DFT (r2SCAN) run on Mg2Rh5GeB2(110) [P4/mbm], outermost layer a half-occupied layer of Ge, subsurface MgRh2 finished: outer atoms move out from slab middle (Ge) = -0.22 Å
r2SCAN+rVV10 run on CsDyZnSe3(010) [Cmcm], outermost layer Cs, subsurface 2 Se finished: outer atoms move out from slab middle (Cs) = -0.41 Å
hybrid DFT (HSE06) run on wurtz-stannite Cu2CdSiS4(120), outermost layer CuS, subsurface CdS and S, from the bulk band edges finished: electron affinity = 3.35 eV
DFT (r2SCAN) run on CaV3Sb4 [Fmmm], Nb at infinite dilution (remark: it replaces V; with a chemical potential of -0.47 eV for the replaced atom) finished: heat of solution from its element = -0.53 eV
DD-RSH-CAM run on 4M-yttrium fluoroselenide, V_F center, 2e Wyckoff site, (x, y, z) = (0.91, 0.25, 0.69) finished: transition level above valence band (+1/0) = 3.64 eV, transition level below conduction band (+1/0) = 0.07 eV
r2SCAN+rVV10 run on Ag2GeSe2S(110) [Cmc21], outermost layer SeS, subsurface Ge finished: surface energy = 0.40 J/m2
DFT (r2SCAN) run on monoclinic hafnium oxide [P21/c], (S_O + Ta_Hf) complex (remark: a level of S_O–Ta_Hf may be missing) finished: binding energy (positive if they attract) (S_O(+2) + Ta_Hf(+1) → S_O–Ta_Hf(+3)) = -0.44 eV, binding energy (positive if they attract) (S_O(0) + Ta_Hf(+1) → S_O–Ta_Hf(+1)) = 0.12 eV, binding energy (positive if they attract) (S_O(0) + Ta_Hf(0) → S_O–Ta_Hf(0)) = 0.35 eV, binding energy (positive if they attract) (S_O(0) + Ta_Hf(-1) → S_O–Ta_Hf(-1)) = 0.62 eV
r2SCAN+rVV10 run on defect chalcopyrite zinc aluminum telluride, Al–Zn antisite pair, charge: 0 finished: energy to exchange two nearby atoms = 0.30 eV
DFT (r2SCAN) run on wurtzstannite Cu2HgGeS4 finished: energy of formation = -0.38 eV/atom
DFT (r2SCAN) run on pyrochlore bismuth stannate(100) [Fd-3m], outermost layer a half-occupied layer of Bi2Sn2, subsurface O finished: outer atoms move out from slab middle (Bi) = -0.31 Å, outer atoms move out from slab middle (Sn) = -0.88 Å
r2SCAN+rVV10 run on K2NdP2S7 [P21/c], (10-3) surface, ending in half a plane of S over half a plane of K4S8, half a plane of S and P, from the bulk band edges (remark: 4f levels left out) finished: electron affinity = 3.14 eV
DFT (r2SCAN) run on silicon-I, (Al_Si + Ni_i) complex finished: binding energy (positive if they attract) (Al_Si(-1) + Ni_i(0) → Al_Si–Ni_i(-1)) = 0.11 eV
hybrid DFT (HSE06) run on Ta2O5 [Pbam], (110) surface, ending in O over O and Ta, from the bulk band edges finished: ionization energy = 8.40 eV
r2SCAN with HSE06 band edges run on Mg2InPN4 [Pmn21], N_i center finished: unpaired electrons (charge +2) = 1, unpaired electrons (charge +1) = 0.00, unpaired electrons (charge 0) = 1, unpaired electrons (charge -1) = 0.00
r2SCAN with HSE06 band edges run on Hf3O3N2 [Cm], V_O center, Wyckoff position 2a (0.81, 0, 0.32) (remark: further charges may be stable) finished: emission width at 300 K (electron capture at charge +2) = 0.57 eV
DFT (r2SCAN) run on Sc7Si2Te2 [Imm2], (011) surface, ending in Sc over Sc and Te finished: mean surface energy = 0.88 J/m², mean tensile surface stress averaged over directions = 1.0 N/m